Relaxed structures from a DFT study of these cases:
- a Si dangling bond (backed by three Si) with added NH2 near the interface of Si2N2O on Si(001)
- a Si dangling bond (backed by three Si) near the interface of Si2N2O on Si(001)

They can include metastable forms and reference structures, such as a clean host or a free molecule. Learned potentials proposed many of the starting structures, and made any amorphous part.

A periodic cell (H9N51O25Si161), relaxed in r2SCAN:
246
Lattice="11.5491 0 0 0 11.5491 0 -0.0578 0.2343 28.0609" pbc="T T T"
O 7.344 7.456 0.064
N 11.338 0.212 0.159
N 3.509 3.32 0.363
Si 9.501 3.894 0.726
Si 6.542 11.483 0.669
Si 1.396 0.321 0.89
Si 5.107 3.695 0.926
Si 5.898 7.628 0.864
Si 9.709 0.078 0.981
Si 10.644 7.75 1.043
Si 1.506 7.755 1.008
Si 2.089 4.013 1.149
Si 5.829 1.806 2.105
Si 9.668 5.847 2.091
Si 5.99 9.641 2.099
Si 1.957 9.822 2.069
Si 9.542 2.042 2.249
Si 5.612 5.703 2.189
Si 9.778 9.64 2.222
Si 1.683 2.073 2.415
Si 1.996 5.942 2.414
Si 7.678 5.81 3.444
Si 3.943 9.767 3.401
Si 3.824 1.907 3.488
Si 7.641 1.98 3.591
Si 11.519 5.754 3.611
Si 7.819 9.612 3.562
Si 0.113 9.739 3.605
Si 11.374 2.029 3.747
Si 3.887 5.902 3.732
Si 3.859 0.047 4.903
Si 3.868 3.857 4.892
Si 7.695 3.93 4.895
Si 7.705 7.7 4.91
Si 0.009 7.758 4.912
Si 3.894 7.892 4.923
Si 7.718 11.572 4.91
Si 11.527 0.06 5.012
Si 11.5 3.93 5.06
Si 1.943 0.063 6.296
Si 5.786 0.059 6.269
Si 1.952 3.881 6.28
Si 5.776 3.921 6.264
Si 9.561 3.926 6.341
Si 9.627 7.742 6.294
Si 1.946 7.779 6.272
Si 5.795 7.798 6.305
Si 9.595 11.588 6.337
Si 5.789 2.001 7.626
Si 1.956 5.82 7.612
Si 5.755 5.835 7.64
Si 1.94 1.985 7.659
Si 9.597 1.987 7.67
Si 9.603 5.834 7.689
Si 1.916 9.691 7.657
Si 5.783 9.719 7.67
Si 9.593 9.667 7.684
Si -0.004 1.994 8.999
Si 3.866 2.015 8.999
Si 7.679 2 9.027
Si 0.026 5.795 8.982
Si 3.839 5.812 9.014
Si 7.667 5.829 9.031
Si -0.004 9.685 9.02
Si 3.846 9.709 9.022
Si 7.677 9.715 9.06
Si 0.016 7.716 10.322
Si 3.838 7.748 10.333
Si -0.006 0.087 10.365
Si 3.851 0.12 10.37
Si 7.676 0.111 10.416
Si 0.007 3.894 10.399
Si 3.83 3.899 10.418
Si 7.676 3.899 10.419
Si 7.657 7.758 10.363
Si 9.626 7.723 11.638
Si 9.628 0.101 11.733
Si 1.924 0.16 11.723
Si 5.731 7.72 11.711
Si 1.928 7.755 11.694
Si 5.74 0.122 11.777
Si 1.905 3.895 11.816
Si 5.745 3.878 11.795
Si 9.625 3.891 11.767
Si 9.634 9.65 12.95
Si 1.912 9.739 12.953
Si 5.702 9.671 12.989
Si 5.754 5.812 13.12
Si 1.928 5.869 13.115
Si 9.583 5.856 13.061
Si 9.665 1.979 13.18
Si 1.896 1.994 13.262
Si 5.728 2.007 13.258
Si 7.675 9.537 14.205
Si 3.776 9.698 14.339
Si 0.007 9.824 14.281
Si 11.5 5.991 14.391
Si 7.741 1.936 14.529
Si 3.855 5.802 14.511
Si 7.685 5.772 14.473
Si -0.027 2.039 14.693
Si 3.793 1.985 14.709
Si 7.661 11.364 15.591
Si 7.601 7.746 15.734
Si 3.775 7.805 15.721
Si -0.019 7.997 15.668
Si 7.822 3.884 15.908
Si 0.001 4.189 15.851
Si 3.796 11.442 15.91
Si 11.438 11.494 15.94
Si 3.802 4.004 16.085
Si 9.558 8.22 16.908
Si 5.845 10.69 16.89
Si 1.852 7.871 17.084
Si 5.649 8.176 17.059
Si 5.889 3.672 17.22
Si 9.365 11.117 17.165
Si 9.737 4.416 17.326
Si 1.794 4.647 17.329
Si 1.822 11.111 17.257
O 9.284 1.007 17.997
N 1.682 6.307 18.03
N 1.895 9.452 17.982
N 9.099 9.589 18.054
N 6.072 2.195 18.256
H 10.085 3.348 18.288
O 5.309 7.269 18.428
O 1.486 3.511 18.494
Si 9.762 6.58 18.463
N 1.923 0.668 18.603
N 6.295 4.695 18.62
Si 6.146 0.496 18.717
N 8.251 7.154 19.086
Si 1.717 2.212 19.423
Si 5.491 5.98 19.42
Si 8.842 1.459 19.478
Si 6.629 3.265 19.498
Si 8.289 8.848 19.475
N 11.009 7.047 19.646
N 4.845 11.214 19.595
Si 3.306 0.349 19.709
Si 1.104 6.557 19.682
Si 1.641 9.461 19.685
N 7.489 0.479 19.867
H 7.902 6.672 19.91
O 6.804 9.388 19.925
N 3.362 2.056 19.97
N 8.232 3.018 19.953
N 4.098 5.143 20.003
O 0.064 9.659 20.038
N 2.089 7.916 20.337
O 10.113 1.172 20.442
N 2.507 10.636 20.606
Si 4.107 3.418 20.668
Si 10.835 8.4 20.726
Si 5.496 10.012 20.74
O 5.701 3.122 20.84
N 1.325 5.311 20.779
O 6.266 6.48 20.822
N 0.797 2.493 20.942
N 9.213 8.785 20.944
Si 2.982 5.478 21.246
N 4.707 8.591 21.425
Si 7.475 0.341 21.583
Si 10.832 2.074 21.588
Si 8.417 3.269 21.668
O 10.028 3.502 21.78
Si 1.326 3.907 21.793
Si 3.053 8.134 21.806
N 3.045 3.885 21.882
N 6.006 11.141 21.98
H 7.671 4.441 22.099
Si 5.886 7.453 22.095
O -0.04 8.184 22.194
Si 2.403 10.785 22.28
N 8.693 10.982 22.334
N 8.019 1.777 22.477
N 3.01 6.59 22.52
Si 8.662 9.298 22.476
O 3.591 0.189 22.726
N 7.138 8.491 22.739
O 1.056 11.433 22.841
N 2.574 9.265 22.986
Si 5.115 0.334 23.213
N 10.733 1.431 23.213
Si 9.117 0.727 23.4
N 5.149 2.047 23.375
H 6.026 2.548 23.402
N 0.787 4.278 23.441
N 5.336 6.373 23.431
H 6.718 8.886 23.582
O 7.892 6.035 23.779
Si 11.083 8.084 23.757
Si 0.798 1.098 23.885
N 9.716 9.137 23.908
N 2.178 2.144 23.958
Si 3.732 5.989 23.995
N 10.498 6.512 23.967
Si 3.853 2.619 24.296
Si 11.305 5.117 24.44
N 3.476 4.328 24.451
Si 6.484 5.971 24.573
Si 2.191 9.359 24.646
Si 1.869 3.697 24.686
Si 9.143 5.892 24.747
N 5.395 11.362 24.809
N 0.863 8.23 24.862
H 1.779 10.699 24.945
N 8.489 11.584 24.897
N 9.853 4.34 24.997
H 5.187 10.42 25.116
O 6.551 4.491 25.235
Si 9.169 10.053 25.258
O 0.563 0.725 25.449
N 3.176 6.804 25.414
O 6.343 7.16 25.698
O 3.453 9.307 25.74
N 0.682 5.522 25.873
Si 1.475 7.011 25.936
N 4.118 2.08 25.961
Si 5.408 0.979 26.065
N 6.852 1.966 26.142
O 8.063 9.176 26.084
O 8.732 6.581 26.169
O 10.388 10.521 26.249
N 9.784 1.745 26.32
Si 8.246 0.991 26.369
N 1.626 3.233 26.351
Si 9.749 3.439 26.442
Si 10.974 0.5 26.538
Si 6.868 3.632 26.603
Si 7.607 7.705 26.552
Si 3.56 7.949 26.652
H 10.051 7.348 26.844
H 10.897 8.806 26.931
Si 2.941 2.428 27.146
Si 0.797 4.419 27.269
N 8.363 3.875 27.376
N 2.028 7.677 27.442
N 10.641 7.945 27.393
O 5.448 11.66 27.454
O 5.775 4.25 27.58
N 10.781 3.988 27.686
O 4.739 8.042 27.722
O 2.417 1.001 27.785
N 8.143 0.285 27.999

A periodic cell (H9N51O25Si161), relaxed in r2SCAN:
246
Lattice="11.5491 0 0 0 11.5491 0 -0.0578 0.2343 28.0609" pbc="T T T"
N 11.311 0.191 0.145
O 7.364 7.509 0.133
N 3.488 3.322 0.362
Si 9.485 3.879 0.709
Si 6.527 11.473 0.664
Si 5.886 7.623 0.838
Si 1.367 0.319 0.877
Si 5.085 3.687 0.938
Si 1.348 7.744 0.941
Si 9.685 0.075 0.968
Si 2.058 4.008 1.137
Si 10.431 7.753 1.134
Si 1.882 9.799 2.042
Si 5.803 1.794 2.107
Si 9.597 5.797 2.138
Si 5.942 9.63 2.088
Si 9.516 2.035 2.245
Si 5.572 5.707 2.18
Si 9.727 9.676 2.298
Si 1.656 2.068 2.405
Si 1.917 5.955 2.379
Si 3.886 9.75 3.377
Si 3.793 1.901 3.482
Si 7.611 5.788 3.468
Si 7.612 1.974 3.59
Si 11.473 5.75 3.622
Si 7.747 9.614 3.585
Si 0.085 9.744 3.631
Si 11.349 2.025 3.741
Si 3.824 5.915 3.696
Si 3.824 3.865 4.869
Si 7.653 3.914 4.909
Si 7.666 7.691 4.918
Si 11.523 7.754 4.924
Si 3.854 7.887 4.914
Si 3.814 11.584 4.887
Si 7.678 11.575 4.921
Si 11.501 0.069 5.024
Si 11.468 3.922 5.062
Si 1.916 0.064 6.302
Si 5.739 0.056 6.263
Si 1.923 3.879 6.276
Si 5.727 3.918 6.258
Si 9.528 3.922 6.342
Si 9.59 7.74 6.299
Si 1.915 7.776 6.275
Si 5.753 7.792 6.303
Si 9.563 11.586 6.339
Si 5.746 1.998 7.621
Si 1.93 5.816 7.611
Si 5.723 5.83 7.637
Si 1.915 1.986 7.66
Si 9.569 1.984 7.672
Si 9.576 5.83 7.69
Si 1.889 9.69 7.659
Si 5.75 9.715 7.665
Si 9.565 9.667 7.687
Si 3.836 2.014 9.003
Si 7.646 1.999 9.019
Si 11.52 1.993 8.999
Si 0.001 5.793 8.98
Si 3.812 5.809 9.014
Si 7.639 5.826 9.027
Si 3.82 9.708 9.022
Si 11.519 9.684 9.021
Si 7.647 9.714 9.055
Si -0.003 7.715 10.319
Si 3.817 7.746 10.33
Si 3.828 0.118 10.37
Si 7.652 0.111 10.41
Si 11.523 0.087 10.365
Si -0.013 3.893 10.398
Si 3.808 3.899 10.419
Si 7.653 3.897 10.414
Si 7.635 7.757 10.357
Si 9.606 7.724 11.632
Si 9.607 0.102 11.728
Si 1.905 0.159 11.724
Si 5.713 7.719 11.706
Si 1.91 7.754 11.69
Si 5.72 0.123 11.774
Si 1.886 3.895 11.815
Si 5.726 3.878 11.791
Si 9.605 3.89 11.762
Si 9.62 9.65 12.944
Si 1.9 9.736 12.951
Si 5.689 9.671 12.983
Si 5.743 5.811 13.114
Si 1.916 5.87 13.111
Si 9.57 5.858 13.056
Si 9.651 1.98 13.177
Si 1.884 1.994 13.26
Si 5.715 2.009 13.253
Si 7.661 9.537 14.199
Si 3.768 9.698 14.335
Si -0.005 9.822 14.275
Si 11.489 5.992 14.384
Si 7.728 1.94 14.525
Si 3.846 5.803 14.505
Si 7.674 5.774 14.467
Si 3.785 1.989 14.705
Si 11.512 2.039 14.689
Si 7.654 11.366 15.581
Si 7.591 7.747 15.729
Si 3.776 7.805 15.717
Si -0.023 7.995 15.664
Si 0 4.192 15.844
Si 7.819 3.89 15.902
Si 3.794 11.445 15.902
Si 11.438 11.492 15.934
Si 3.803 4.009 16.079
Si 9.552 8.216 16.897
Si 5.843 10.697 16.886
Si 1.856 7.871 17.076
Si 5.647 8.182 17.063
Si 9.363 11.119 17.148
Si 5.89 3.689 17.219
Si 9.739 4.418 17.317
Si 1.799 4.651 17.319
Si 1.827 11.11 17.252
O 9.287 1.013 17.973
N 1.694 6.309 18.022
N 1.912 9.451 17.973
N 9.097 9.59 18.034
N 6.077 2.209 18.247
H 10.095 3.348 18.273
O 5.318 7.284 18.44
O 1.493 3.514 18.483
Si 9.765 6.58 18.457
N 1.933 0.668 18.596
N 6.304 4.712 18.619
Si 6.153 0.51 18.707
N 8.255 7.153 19.091
Si 1.734 2.215 19.409
Si 5.502 5.993 19.432
Si 8.854 1.473 19.455
Si 6.642 3.276 19.488
Si 8.296 8.854 19.46
N 11.025 7.049 19.626
N 4.861 11.222 19.591
Si 3.32 0.351 19.702
Si 1.122 6.561 19.676
Si 1.667 9.459 19.679
N 7.501 0.493 19.847
N 8.248 3.033 19.929
H 7.917 6.682 19.925
O 6.818 9.393 19.93
N 3.378 2.06 19.952
N 4.107 5.143 19.989
O 0.088 9.661 20.017
N 2.117 7.915 20.332
O 10.134 1.189 20.41
N 2.526 10.637 20.6
Si 4.122 3.42 20.652
Si 10.849 8.406 20.698
Si 5.512 10.024 20.742
O 5.716 3.126 20.832
N 1.345 5.323 20.781
N 0.82 2.498 20.927
O 6.247 6.488 20.854
N 9.235 8.811 20.912
Si 3.006 5.48 21.243
N 4.728 8.614 21.441
Si 7.493 0.362 21.563
Si 10.851 2.087 21.561
Si 8.442 3.295 21.641
O 10.055 3.519 21.747
Si 1.349 3.911 21.779
Si 3.08 8.137 21.807
N 3.065 3.882 21.87
N 6.033 11.156 21.971
H 7.702 4.471 22.069
Si 5.907 7.476 22.137
O -0.022 8.17 22.159
Si 2.42 10.782 22.275
N 8.721 11.008 22.302
N 8.041 1.804 22.448
Si 8.685 9.32 22.442
N 3.072 6.587 22.517
N 7.189 8.487 22.748
O 3.618 11.72 22.727
O 1.075 11.441 22.828
N 2.565 9.259 22.984
Si 5.141 0.324 23.214
N 10.756 1.449 23.186
Si 9.137 0.757 23.367
N 5.176 2.037 23.377
H 6.055 2.537 23.395
N 0.823 4.282 23.432
N 5.375 6.477 23.54
Si 11.075 8.053 23.711
H 6.914 8.694 23.71
O 7.89 6.018 23.783
Si 0.814 1.107 23.868
N 2.21 2.133 23.943
N 10.5 6.474 23.894
N 9.746 9.151 23.857
Si 3.78 5.996 24.007
Si 3.887 2.618 24.291
N 3.508 4.325 24.434
Si 11.308 5.097 24.415
Si 1.904 3.682 24.649
Si 2.151 9.357 24.637
Si 9.16 5.852 24.714
Si 6.538 6.055 24.686
N 0.842 8.199 24.833
N 5.415 11.359 24.811
N 9.871 4.289 24.949
H 1.7 10.68 24.945
N 8.502 11.619 24.854
H 5.331 10.396 25.106
Si 9.17 10.079 25.184
O 6.532 4.524 25.261
O 0.561 0.758 25.437
N 3.175 6.782 25.429
O 3.4 9.305 25.744
O 6.561 7.19 25.836
N 0.606 5.556 25.89
Si 1.484 6.982 25.876
N 4.117 2.076 25.961
O 8.043 9.217 25.967
Si 5.407 0.975 26.065
N 6.845 1.969 26.141
O 8.86 6.477 26.164
O 10.392 10.53 26.199
Si 8.239 0.993 26.35
N 9.777 1.743 26.324
N 1.636 3.268 26.319
Si 9.745 3.438 26.421
Si 10.968 0.507 26.518
Si 6.858 3.641 26.602
Si 7.933 7.743 26.687
Si 3.511 7.957 26.66
H 10.415 7.599 26.925
Si 2.931 2.438 27.134
Si 0.781 4.425 27.25
H 10.119 9.15 27.272
N 8.361 3.868 27.363
N 1.935 7.681 27.4
N 9.841 8.196 27.514
O 5.43 11.658 27.453
O 5.773 4.226 27.605
N 10.773 3.977 27.678
O 4.676 8.015 27.739
O 2.378 1.018 27.769
N 8.129 0.267 27.981

A periodic cell (H9N51O25Si161), relaxed in HSE06:
246
Lattice="11.5491 0 0 0 11.5491 0 -0.0578 0.2343 28.0609" pbc="T T T"
N 11.315 0.189 0.15
O 7.354 7.514 0.134
N 3.496 3.314 0.376
Si 9.5 3.88 0.722
Si 6.538 11.487 0.673
Si 5.881 7.626 0.839
Si 1.368 0.317 0.883
Si 1.344 7.74 0.945
Si 9.692 0.083 0.97
Si 5.087 3.68 0.962
Si 2.068 4.002 1.145
Si 10.427 7.758 1.15
Si 1.878 9.796 2.05
Si 5.81 1.792 2.132
Si 5.943 9.636 2.09
Si 5.571 5.711 2.19
Si 9.599 5.798 2.154
Si 9.525 2.037 2.256
Si 9.73 9.686 2.31
Si 1.662 2.065 2.413
Si 1.917 5.953 2.385
Si 3.886 9.753 3.381
Si 3.796 1.899 3.494
Si 7.61 5.79 3.479
Si 7.622 1.977 3.606
Si 11.476 5.751 3.631
Si 7.747 9.617 3.592
Si 0.087 9.745 3.64
Si 3.823 5.919 3.705
Si 11.355 2.026 3.752
Si 3.825 3.866 4.875
Si 7.656 3.918 4.921
Si 7.668 7.694 4.925
Si 11.524 7.755 4.931
Si 3.854 7.892 4.921
Si 3.814 11.582 4.897
Si 7.681 11.575 4.931
Si 11.505 0.069 5.034
Si 11.472 3.923 5.072
Si 1.918 0.064 6.313
Si 5.741 0.056 6.271
Si 1.927 3.88 6.284
Si 5.728 3.919 6.266
Si 9.592 7.741 6.306
Si 1.916 7.779 6.282
Si 5.754 7.794 6.31
Si 9.566 11.586 6.347
Si 9.532 3.924 6.352
Si 5.747 1.999 7.628
Si 1.932 5.818 7.618
Si 5.724 5.831 7.644
Si 1.917 1.988 7.668
Si 9.571 1.985 7.679
Si 9.578 5.833 7.698
Si 1.89 9.69 7.667
Si 5.752 9.716 7.673
Si 9.568 9.667 7.694
Si 3.838 2.015 9.011
Si 7.647 1.999 9.025
Si 11.522 1.994 9.006
Si 0.004 5.794 8.987
Si 3.814 5.81 9.021
Si 7.64 5.827 9.034
Si 3.821 9.709 9.029
Si 11.521 9.684 9.029
Si 7.649 9.715 9.062
Si -0.001 7.715 10.326
Si 3.819 7.748 10.336
Si 3.83 0.118 10.377
Si 7.653 0.112 10.416
Si 11.525 0.087 10.371
Si -0.012 3.894 10.404
Si 3.809 3.9 10.426
Si 7.655 3.897 10.42
Si 7.637 7.758 10.363
Si 9.608 7.723 11.638
Si 9.608 0.102 11.734
Si 1.906 0.159 11.73
Si 5.713 7.722 11.711
Si 1.912 7.754 11.696
Si 5.721 0.124 11.78
Si 1.887 3.895 11.822
Si 5.727 3.879 11.797
Si 9.607 3.89 11.769
Si 9.623 9.649 12.95
Si 1.903 9.736 12.956
Si 5.69 9.672 12.989
Si 5.742 5.815 13.116
Si 1.917 5.87 13.117
Si 9.571 5.858 13.061
Si 9.653 1.979 13.183
Si 1.884 1.992 13.266
Si 5.715 2.009 13.258
Si 7.664 9.539 14.202
Si 3.769 9.695 14.342
Si -0.001 9.821 14.28
Si 11.49 5.992 14.39
Si 7.728 1.942 14.528
Si 3.848 5.803 14.508
Si 7.672 5.779 14.466
Si 3.785 1.984 14.709
Si 11.513 2.037 14.695
Si 7.654 11.366 15.585
Si 3.775 7.803 15.724
Si 7.593 7.751 15.73
Si -0.022 7.997 15.67
Si -0.001 4.191 15.848
Si 7.813 3.896 15.9
Si 3.794 11.439 15.909
Si 11.44 11.487 15.941
Si 3.803 4.006 16.079
Si 9.55 8.223 16.902
Si 5.844 10.689 16.891
Si 1.854 7.867 17.086
Si 5.651 8.176 17.065
Si 5.891 3.68 17.226
Si 9.363 11.117 17.152
Si 9.73 4.428 17.31
Si 1.8 4.646 17.323
Si 1.831 11.102 17.265
O 9.289 1.003 17.986
N 1.694 6.304 18.026
N 1.914 9.445 17.983
N 9.099 9.592 18.034
N 6.079 2.202 18.251
H 10.063 3.356 18.267
O 5.33 7.267 18.433
O 1.504 3.499 18.478
Si 9.768 6.588 18.459
N 1.944 0.658 18.609
N 6.304 4.698 18.624
Si 6.155 0.505 18.715
N 8.262 7.16 19.094
Si 1.742 2.21 19.417
Si 5.505 5.983 19.435
Si 8.854 1.466 19.464
Si 6.643 3.264 19.494
Si 8.304 8.859 19.462
N 11.03 7.045 19.627
N 4.867 11.218 19.597
Si 3.325 0.344 19.711
Si 1.126 6.556 19.68
Si 1.676 9.451 19.689
N 7.499 0.493 19.856
N 8.25 3.026 19.932
H 7.913 6.69 19.924
O 6.827 9.399 19.935
N 3.381 2.053 19.963
N 4.112 5.133 19.993
O 0.102 9.652 20.032
N 2.124 7.905 20.337
O 10.133 1.187 20.417
N 2.543 10.625 20.612
Si 4.126 3.418 20.655
Si 10.855 8.399 20.701
O 5.717 3.119 20.835
N 1.354 5.318 20.785
Si 5.522 10.026 20.751
N 0.822 2.498 20.928
O 6.245 6.484 20.854
N 9.244 8.817 20.911
Si 3.012 5.477 21.245
N 4.737 8.615 21.447
Si 7.496 0.359 21.571
Si 10.853 2.083 21.564
Si 8.446 3.285 21.641
O 10.057 3.511 21.749
Si 1.355 3.905 21.785
Si 3.09 8.136 21.807
N 3.07 3.881 21.875
N 6.035 11.157 21.982
H 7.707 4.46 22.073
Si 5.91 7.471 22.139
O -0.031 8.151 22.164
Si 2.429 10.774 22.287
N 8.719 11.003 22.313
Si 8.69 9.316 22.443
N 8.049 1.796 22.451
N 3.094 6.585 22.513
N 7.198 8.476 22.746
O 1.09 11.448 22.83
O 3.625 11.701 22.758
N 2.562 9.247 22.987
Si 5.148 0.321 23.232
N 10.762 1.442 23.185
Si 9.145 0.753 23.37
N 5.176 2.033 23.393
H 6.051 2.537 23.396
N 0.823 4.277 23.435
N 5.384 6.478 23.55
Si 11.072 8.045 23.716
H 6.926 8.679 23.708
O 7.895 6.001 23.798
Si 0.819 1.108 23.87
N 10.5 6.468 23.914
N 9.75 9.15 23.859
N 2.209 2.14 23.952
Si 3.788 5.996 24.009
Si 3.883 2.617 24.299
N 3.508 4.328 24.438
Si 11.312 5.09 24.421
Si 2.144 9.342 24.639
Si 1.905 3.69 24.661
Si 9.163 5.846 24.733
Si 6.547 6.062 24.7
N 0.839 8.185 24.836
N 5.433 11.365 24.827
H 1.678 10.664 24.934
N 8.52 11.627 24.863
N 9.879 4.289 24.968
H 5.328 10.409 25.131
Si 9.179 10.083 25.187
O 6.534 4.543 25.299
O 0.56 0.747 25.435
N 3.178 6.789 25.426
O 6.575 7.207 25.835
O 3.384 9.306 25.754
N 0.633 5.534 25.885
Si 1.489 6.973 25.875
N 4.122 2.08 25.968
O 8.058 9.22 25.973
Si 5.422 0.991 26.07
N 6.861 1.979 26.147
O 8.863 6.482 26.175
O 10.394 10.526 26.21
N 9.788 1.746 26.338
N 1.645 3.259 26.329
Si 8.251 0.999 26.359
Si 9.757 3.439 26.438
Si 10.972 0.502 26.522
Si 6.873 3.646 26.622
Si 7.94 7.751 26.696
Si 3.504 7.957 26.664
H 10.395 7.596 26.949
Si 2.938 2.434 27.145
Si 0.794 4.416 27.255
H 10.101 9.148 27.285
N 8.377 3.867 27.381
N 1.931 7.67 27.403
N 9.825 8.197 27.535
O 5.444 11.684 27.465
O 5.796 4.207 27.642
N 10.785 3.982 27.691
O 4.666 8.01 27.745
O 2.382 1.018 27.782
N 8.137 0.278 27.991

A periodic cell (H9N51O25Si161), relaxed in HSE06:
246
Lattice="11.5491 0 0 0 11.5491 0 -0.0578 0.2343 28.0609" pbc="T T T"
O 7.331 7.472 0.053
N 11.339 0.208 0.154
N 3.515 3.313 0.372
Si 9.515 3.893 0.735
Si 6.551 11.498 0.671
Si 1.394 0.32 0.888
Si 5.108 3.689 0.944
Si 5.89 7.633 0.857
Si 9.714 0.082 0.976
Si 1.503 7.75 1.008
Si 10.645 7.749 1.062
Si 2.097 4.007 1.152
Si 5.834 1.805 2.124
Si 9.672 5.843 2.104
Si 5.989 9.648 2.095
Si 1.953 9.82 2.07
Si 5.612 5.707 2.193
Si 9.781 9.646 2.227
Si 9.549 2.04 2.254
Si 1.686 2.069 2.416
Si 1.999 5.94 2.415
Si 7.677 5.81 3.449
Si 3.942 9.771 3.4
Si 3.825 1.905 3.493
Si 7.649 1.982 3.6
Si 11.524 5.753 3.615
Si 7.818 9.613 3.562
Si 0.114 9.74 3.608
Si 3.889 5.905 3.736
Si 11.378 2.029 3.752
Si 3.859 0.046 4.908
Si 3.869 3.856 4.893
Si 7.697 3.933 4.901
Si 7.705 7.702 4.911
Si 0.01 7.758 4.913
Si 3.894 7.896 4.924
Si 7.72 11.571 4.913
Si 11.53 0.059 5.016
Si 11.504 3.93 5.065
Si 1.944 0.063 6.301
Si 5.787 0.059 6.27
Si 1.956 3.881 6.283
Si 5.776 3.921 6.266
Si 9.564 3.928 6.344
Si 9.627 7.742 6.294
Si 1.946 7.781 6.273
Si 5.794 7.799 6.306
Si 9.597 11.588 6.339
Si 5.789 2.001 7.627
Si 1.957 5.821 7.612
Si 5.754 5.836 7.64
Si 1.941 1.985 7.661
Si 9.597 1.987 7.671
Si 9.603 5.836 7.691
Si 1.916 9.691 7.66
Si 5.783 9.719 7.671
Si 9.594 9.667 7.686
Si -0.004 1.995 9
Si 3.866 2.015 9
Si 7.68 2 9.028
Si 0.027 5.795 8.982
Si 3.839 5.812 9.015
Si 7.666 5.829 9.031
Si -0.005 9.685 9.022
Si 3.846 9.71 9.023
Si 7.677 9.715 9.06
Si 0.016 7.717 10.322
Si 3.837 7.75 10.332
Si -0.007 0.088 10.365
Si 3.85 0.12 10.37
Si 7.675 0.111 10.416
Si 0.006 3.895 10.399
Si 3.829 3.9 10.418
Si 7.675 3.9 10.419
Si 7.656 7.759 10.363
Si 9.626 7.723 11.637
Si 9.627 0.101 11.732
Si 1.922 0.16 11.723
Si 5.729 7.723 11.709
Si 1.927 7.754 11.693
Si 5.738 0.124 11.777
Si 1.904 3.895 11.816
Si 5.743 3.879 11.794
Si 9.624 3.891 11.766
Si 9.634 9.649 12.949
Si 1.912 9.738 12.951
Si 5.7 9.673 12.989
Si 5.751 5.815 13.115
Si 1.926 5.869 13.114
Si 9.582 5.857 13.06
Si 9.664 1.978 13.179
Si 1.893 1.992 13.26
Si 5.725 2.008 13.256
Si 7.673 9.54 14.202
Si 3.774 9.696 14.339
Si 0.007 9.824 14.279
Si 11.498 5.992 14.39
Si 7.738 1.939 14.526
Si 3.853 5.802 14.508
Si 7.68 5.777 14.466
Si -0.029 2.038 14.692
Si 3.79 1.982 14.706
Si 7.657 11.365 15.588
Si 3.77 7.804 15.72
Si 7.598 7.751 15.728
Si -0.022 7.999 15.668
Si -0.003 4.189 15.848
Si 7.813 3.891 15.899
Si 3.792 11.438 15.909
Si 11.437 11.491 15.941
Si 3.799 4.003 16.078
Si 9.551 8.228 16.906
Si 5.843 10.684 16.889
Si 1.847 7.868 17.087
Si 5.649 8.172 17.053
Si 5.886 3.665 17.22
Si 9.361 11.117 17.161
Si 9.725 4.428 17.311
Si 1.792 4.644 17.327
Si 1.823 11.105 17.264
O 9.283 1 18.001
N 1.679 6.304 18.028
N 1.894 9.448 17.985
N 9.098 9.592 18.046
N 6.07 2.19 18.252
H 10.05 3.358 18.276
O 5.316 7.255 18.414
O 1.493 3.499 18.483
Si 9.762 6.589 18.458
N 1.93 0.661 18.61
N 6.289 4.684 18.617
Si 6.144 0.494 18.717
N 8.253 7.163 19.082
Si 1.722 2.209 19.425
Si 5.489 5.972 19.414
Si 8.837 1.455 19.479
Si 6.625 3.255 19.496
Si 8.292 8.855 19.469
N 11.01 7.045 19.64
N 4.848 11.213 19.594
Si 3.308 0.344 19.713
Si 1.104 6.554 19.679
Si 1.647 9.456 19.688
N 7.483 0.481 19.867
N 8.23 3.014 19.948
H 7.892 6.683 19.899
O 6.809 9.396 19.923
N 3.361 2.051 19.975
N 4.098 5.135 19.999
O 0.074 9.652 20.046
N 2.092 7.909 20.335
O 10.109 1.173 20.441
N 2.52 10.626 20.612
Si 4.106 3.417 20.664
Si 10.837 8.395 20.722
Si 5.502 10.016 20.742
O 5.698 3.118 20.836
N 1.329 5.309 20.776
O 6.258 6.479 20.814
N 0.795 2.495 20.937
N 9.219 8.794 20.934
Si 2.984 5.478 21.24
N 4.711 8.595 21.424
Si 7.474 0.342 21.582
Si 10.831 2.073 21.584
Si 8.419 3.262 21.659
O 10.027 3.498 21.773
Si 1.329 3.905 21.795
Si 3.059 8.135 21.799
N 3.047 3.886 21.88
N 6.005 11.146 21.983
H 7.673 4.433 22.094
Si 5.885 7.45 22.089
O 11.496 8.166 22.193
Si 2.408 10.779 22.286
N 8.688 10.982 22.335
N 8.024 1.774 22.472
N 3.026 6.591 22.509
Si 8.664 9.297 22.468
N 7.142 8.484 22.727
O 1.067 11.443 22.835
O 3.596 11.721 22.75
N 2.566 9.255 22.983
Si 5.119 0.334 23.224
N 10.736 1.427 23.204
Si 9.121 0.727 23.393
N 5.145 2.045 23.382
H 6.019 2.551 23.391
N 0.784 4.279 23.44
N 5.34 6.377 23.433
H 6.729 8.869 23.576
O 7.893 6.024 23.785
Si 11.075 8.078 23.755
Si 0.801 1.103 23.88
N 9.714 9.139 23.9
N 2.174 2.155 23.959
Si 3.735 5.992 23.989
N 10.493 6.509 23.982
Si 3.847 2.622 24.296
N 3.474 4.333 24.448
Si 11.303 5.114 24.443
Si 6.488 5.981 24.579
Si 2.18 9.346 24.642
Si 1.869 3.709 24.69
Si 9.139 5.889 24.759
N 5.407 11.369 24.819
N 0.854 8.218 24.858
H 1.75 10.683 24.93
N 8.502 11.595 24.896
N 9.856 4.344 25.011
H 5.172 10.438 25.133
Si 9.173 10.06 25.25
O 6.553 4.516 25.266
O 0.561 0.72 25.44
N 3.17 6.813 25.403
O 6.346 7.183 25.685
O 3.435 9.31 25.743
N 0.699 5.507 25.867
Si 1.472 7.006 25.931
N 4.12 2.086 25.961
Si 5.419 0.996 26.064
N 6.864 1.978 26.142
O 8.071 9.184 26.077
O 8.724 6.589 26.171
O 10.389 10.521 26.244
N 9.793 1.748 26.325
Si 8.254 0.998 26.371
N 1.635 3.231 26.353
Si 10.976 0.497 26.533
Si 9.758 3.44 26.453
Si 7.605 7.719 26.545
Si 6.881 3.639 26.618
Si 3.548 7.952 26.649
H 10.03 7.343 26.878
H 10.867 8.804 26.949
Si 2.946 2.428 27.15
Si 0.807 4.413 27.269
N 8.378 3.875 27.389
N 2.021 7.668 27.439
N 10.632 7.939 27.413
O 5.457 11.689 27.46
O 5.794 4.234 27.61
N 10.792 3.989 27.693
O 4.723 8.035 27.722
O 2.416 1.005 27.79
N 8.148 0.295 28
